Calculated properties

compound & symmetry & system & functional & remark & result \\
\hline
ordered Sn₀.₂₅Ge₀.₇₅ & #10 & (100) face, 13.6 Å film with H-terminated surfaces & hybrid DFT (HSE06) & doubtful: this k-mesh is coarse for a metal & electron affinity 4.10 eV \\
Y₅Ge₃ & #193 & Sc incorporated on the Y sublattice (Sc_Y) (8-fold site), site fraction 1/20 & DFT (LDA) & doubtful: it includes the strain energy of another functional's geometry & substitution energy 0.01 eV \\
FeCo₁₄Ge & #123 & neutral missing Co atom (v_Co) (site 3 of 5), 32 atoms per supercell, pure elements as reference & PET-OMat-S (machine-learned potential) & - & formation energy 1.78 eV \\
Hf₃PTe₃ & #11 & (010) face, d_slab = 3.8 Å & DFT (r2SCAN) & - & mean distance to the nearest neighbour 2.613 Å; distance between the film's outermost nuclei 4.011 Å; shortest distance between two atoms 2.513 Å \\
HfV₆P₄ & #187 & neutral vanadium antisite on the P site (9-fold site), 33 atoms per supercell, pure elements as reference & r²SCAN+SOC & doubtful: it includes the strain energy of another functional's geometry & formation energy 4.46 eV \\
SrCu₂AsSb & #129 & (100) face, d_slab = 4.4 Å & DFT (r2SCAN) & - & mean distance to the nearest neighbour 2.619 Å; distance between the film's outermost nuclei 2.749 Å; shortest distance between two atoms 2.447 Å \\
MgY₂HfO₆ & #146 & neutral missing Y atom (v_Y) (site 2 of 2), 40-atom supercell & r²SCAN+D3(BJ)-ATM & - & net spin moment of the cell 3 μB; largest spin moment on one atom 0.669 μB \\
delafossite copper(I) gallium oxide & #166 & (101̄0) face, d_slab = 5.1 Å & vdW-DF2 & doubtful & work function 5.62 eV \\
Ba₂LaRuO₆ & #148 & N incorporated on the O sublattice (N_O), site fraction 1/18 & r²SCAN+D3(BJ) & not the ground state; doubtful: it includes the strain energy of another functional's geometry & substitution energy 4.20 eV \\
Sc₅HfN₆ & #12 & Mo incorporated on the Sc sublattice (Mo_Sc) (site 1 of 3), site fraction 1/15 & DFT (PBEsol) & - & density of states within about 0.4 eV of the Fermi level 0.171 states/eV per atom \\
In₄GaAl₂P₇ & #44 & S incorporated on the P sublattice (S_P) (site 3 of 7), site fraction 1/14 & DFT (PBEsol) & - & computed widest gap near the Fermi level 1.003 eV; computed gap between filled and empty levels 0.000 eV \\
cubic double perovskite Ba₂ZnReO₆ & - & neutral missing Ba atom (v_Ba), 40 atoms per supercell, pure elements as reference & DFT (PBEsol) & doubtful & formation energy 4.52 eV \\
L12 trinickel silicide & - & Li incorporated on the Ni sublattice (Li_Ni), site fraction 1/24 & HSEsol & - & density of states within about 0.4 eV of the Fermi level 0.256 states/eV per atom \\
L12 TaCo3 & Pm-3m & Pb substituting for Ta, 1 in 8 & DFT (LDA) & - & density of states within about 0.4 eV of the Fermi level 1.257 states/eV per atom \\
Ba₂Sr₈Mg & #12 & (100) face, d_slab = 8.3 Å & DFT (r2SCAN) & - & mean distance to the nearest neighbour 3.864 Å; distance between the film's outermost nuclei 7.668 Å; shortest distance between two atoms 3.718 Å \\
B2 uranium monoantimonide & - & As incorporated on the Sb sublattice (As_Sb), site fraction 1/16 & DFT (r2SCAN) & - & substitution energy -0.48 eV \\